According to GGA-PBEsol, Cd<sub>9</sub>Se<sub>3</sub>Te<sub>5</sub>S (space group P3) (far configuration) has an interaction energy of the pair (negative for attraction) of -0.033 eV.
At the TM level, Sn<sub>5</sub>PbSiO<sub>8</sub> (space group Imm2) (far configuration) (remark: doubtful: it includes the strain energy of another functional's geometry) shows an interaction energy of the pair (negative for attraction) of -0.100 eV.
According to TM, Mg<sub>19</sub>Sn<sub>2</sub>In<sub>3</sub> (space group P1) (two dopants in close proximity) (remark: doubtful: it includes the strain energy of another functional's geometry) has an interaction energy of the pair (negative for attraction) of 0.113 eV.
According to OFR2, Ga<sub>4</sub>B<sub>4</sub>P<sub>5</sub>TeSb<sub>2</sub> (space group P1) (dopant pair: middle) (remark: doubtful: it includes the strain energy of another functional's geometry) has an interaction energy of the pair (negative for attraction) of 0.266 eV.
At the HISS level, La<sub>3</sub>Co<sub>3</sub>Ni<sub>3</sub>As<sub>5</sub>P (space group P2) (far configuration) (remark: doubtful: it includes the strain energy of another functional's geometry) shows an interaction energy of the pair (negative for attraction) of 0.234 eV.
According to HSE12s, BaNb<sub>6</sub>ZnO<sub>9</sub> (space group I2<sub>1</sub>2<sub>1</sub>2<sub>1</sub>) (far configuration) (remark: doubtful: it includes the strain energy of another functional's geometry) has an interaction energy of the pair (negative for attraction) of 0.279 eV.
According to r²SCAN, NbAl8 (space group C2/m) (middle pair) (remark: doubtful: the cell, or its vacuum, may be too small for this result) has an interaction energy of the pair (negative for attraction) of 0.002 eV.
According to GFN1-xTB (tight binding), SiGe17C2 (space group Cm) (close pair) (remark: doubtful: it includes the strain energy of another functional's geometry) has an interaction energy of the pair (negative for attraction) of 0.978 eV.
According to PBEsol+D3, Ga<sub>13</sub>Pb<sub>2</sub>Al<sub>10</sub>N<sub>25</sub> (space group P1) (dopant pair: middle) (remark: doubtful: it includes the strain energy of another functional's geometry) has an interaction energy of the pair (negative for attraction) of -0.200 eV.
At the PET-OMAD-S (machine-learned potential) level, Au<sub>6</sub>Ag<sub>15</sub>Zn<sub>10</sub>Ni<sub>2</sub> (space group Cm) (two dopants in close proximity) shows an interaction energy of the pair (negative for attraction) of 0.111 eV.
According to HSE, NiSb7Te6 (space group Cm) (far pair) (remark: doubtful: it includes the strain energy of another functional's geometry) has an interaction energy of the pair (negative for attraction) of -0.808 eV.
At the optB88-vdW level, TaMo<sub>3</sub>Se<sub>7</sub>Cl (space group Amm2) (two dopants in close proximity) (remark: doubtful: it includes the strain energy of another functional's geometry) shows an interaction energy of the pair (negative for attraction) of 0.272 eV.